Simulation summary

| Crystal | Case | Functional | Remark | Result |
|---|---|---|---|---|
| the aqueous cleavage of the Si-Si bond of Si(OH)2-Si on an edge of a ten-atom cage cut from silicon and capped with H, as on a (100) face (a cluster model of silicon) by HF with H3O⁺ | 3 further explicit waters, etchant at 1 mol/L, its parts already together, associative path | LC-ωPBE-D3(BJ)/SMD//B3LYP-D4 | this method missed its lab check | ΔG(separated reactants → reactant complex) at 25 °C 24.2 kJ mol⁻¹; G_rel of the 1st TS (Si–F formation with 2-fold H transfer, 25 °C, separated reactants as reference) 81.1 kJ mol⁻¹; ΔG(separated reactants → intermediate adduct) at 25 °C 77.5 kJ mol⁻¹; free energy of the second transition state (Si–Si bond breaking, 3 hydrogen transfers) with respect to the isolated reactants at 25 °C 105.4 kJ mol⁻¹; Gibbs energy ΔG of the post-reactive complex relative to the reactants at infinite separation (25 °C) -66.2 kJ mol⁻¹ |
| F on O's site in amorphous Ga2O3 | mean over sites | HISS | a learned potential made the glass; not checked against measurements | Fermi level, counted upwards from the conduction band minimum, at which the ion takes two electrons and parts into a neutral O vacancy and a distant ion (charge +1) -0.46 eV |
| diamond(111), with one H on each top C atom | Si atom (in C3H9Si; bonded to 3 C, and to C of the surface) of the adsorbed product of the step C-H* + SiMe3(NMe2) → C-SiMe3* + HNMe2, coverage 1.14 per nm² | r2SCAN ΔSCF on r2SCAN+rVV10 geometries | its lab check passed, but had no case like this; the product may have lower forms | binding energy Eb of the silicon 2p3/2 level with respect to the vacuum level of the surface without adsorbates (calibrated to one measured line) 104.48 eV |
| oxygen vacancy with incorporated selenium near the interface between amorphous Al2O3 and the amorphous InGaZnO4 beneath it | a-InGaZnO4 side of interface 1, d = 0.2 Å | HISS | one site in one model; a metastable level in HSE06; the glass itself may hold the carrier; the passivant doesn't stay bonded at the defect; includes a wider rearrangement of the stack; an unsure charge correction; its depth differs with its charge; the same calculation in HSE06 missed its lab check | thermodynamic transition level ε(+4/+3) relative to the valence band maximum of amorphous InGaZnO4 2.74 eV; thermodynamic transition level ε(+3/+2) relative to the valence band maximum of amorphous InGaZnO4 2.84 eV |